Computed values

r2SCAN+D3(BJ) run on WCl₄ (tungsten(IV) chloride) in C2/m finished: mean distance from W to its 7 nearest neighbours = 2.421 Å